Simulation summary

formula  system  functional  remark  result
Cu substituting for Mo at the (114)[1-10] symmetric tilt grain boundary in C11b MoSi2  one solute atom per 0.81 nm²  RPBE  not checked against measurements; the fracture surfaces are metastable  Rice-Wang ΔW_sep per solute, most favorable free-surface site on either side of the fracture (< 0 embrittling) -1.56 eV
N at the coincidence interface of Rh(111) with TiN(001)  one solute atom per 1.00 nm², matched at 16:11 surface cells, rotated by 4.3°, TiN strained by 2.4% and -0.8%  DFT-r2SCAN  this method missed its lab check; an idealized interface, with no sites tried inside the TiN; the host has moments that may be an artifact  Rice-Wang change in work of separation per solute atom, solute on the TiN fracture surface (negative if embrittling) 0.42 eV; change in interfacial work of separation ΔW_sep per area, solute on the TiN side after fracture 0.07 J m-2
interstitial B at the metastable form of the coincidence interface of C54 TiSi2(001) with N-terminated TiN(111)  one solute atom per 1.38 nm², matched at 7:19 surface cells, rotated by 4.2°, TiN strained by -3.1% and -3.6%, with a the shortest axis and c the longest  DFT-PBEsol  the same calculation in r2SCAN missed its lab check; an idealized interface, with no sites tried inside the TiN; the clean interface may be only metastable; the fracture surfaces are metastable; may depend strongly on the coverage; the conductor would break within itself first  Rice-Wang change in work of separation per solute atom, solute on the TiN fracture surface (negative if embrittling) -2.90 eV
Ag substituting for Al at the coincidence interface of Al-terminated θ-CuAl2(001) with two sheets of graphene  solute density one per 1.08 nm², 3:20 coincidence cell, 15° rotation, graphene strained by 3.5% and -0.4%  r2SCAN+rVV10  the same calculation in r2SCAN missed its lab check; an idealized interface, with no sites tried inside the graphene  Rice-Wang change in work of separation per solute atom, solute on the CuAl2 fracture surface (negative if embrittling) 0.01 eV; change in interfacial work of separation ΔW_sep per area, solute on the CuAl2 side after fracture 0.00 J m-2